r²SCAN predicts that Cd3ZnO4 (space group Pm) (+3.6% shear strain between [001] and [010]) has a mean nearest-neighbor separation of 2.077 Å, a minimum first-shell distance around O of 1.958 Å and a distance from oxygen to the furthest atom in its first coordination sphere of 2.231 Å. r²SCAN gives rhombohedral Hf<sub>2</sub>C (space group R-3m, #166) (remark: without LO-TO splitting) a highest phonon wavenumber at q = 0 (without LO–TO splitting) of 599 1/cm. SevenNet-l3i5 (machine-learned potential) gives tetragonal Sc<sub>3</sub>Ni<sub>2</sub>Hg (space group P4/mmm, #123) a C<sub>44</sub> of 30.36 GPa, a ν (Hill average) of 0.368, a longitudinal wave velocity of the polycrystalline aggregate of 4.408 km s⁻¹, a transverse wave speed c<sub>T</sub> in a polycrystalline solid of 2.012 km s⁻¹ and a Debye temperature Θ<sub>D</sub> from the average sound velocity of 257.7 K. PBEsol predicts that tetragonal Ba<sub>2</sub>ScO<sub>3</sub>F (space group P4/nmm, #129) has a Debye temperature Θ<sub>D</sub> from the average sound velocity of 363.0 K. PET-OMAD-S (machine-learned potential) gives CsRbMg3SiAs4 (space group P2) (+3% shear strain between [010] and [100]) a strain energy per atom of 1.881 meV per atom and a shear stress of 0.721 GPa. r²SCAN gives t-HfO<sub>2</sub> (+2% uniaxial deformation along [110], cell otherwise fixed) a strain energy per atom of 6.794 meV per atom and a uniaxial normal stress (compression negative) of 9.683 GPa. LDA predicts that TaNb3C4 (space group Pm-3m) has a ν (Hill average) of 0.238, a longitudinal wave velocity of the polycrystalline aggregate of 8.034 km s⁻¹, a transverse wave speed c<sub>T</sub> in a polycrystalline solid of 4.710 km s⁻¹ and a Debye temperature Θ<sub>D</sub> from the average sound velocity of 702.9 K. HSE06 gives trigonal CsRbTeSe (space group P3m1, #156) an a of 5.762 Å, a c lattice constant of 6.546 Å, a crystallographic density D<sub>x</sub> of 3.749 g cm⁻³ and a mean nearest-neighbor separation of 3.128 Å.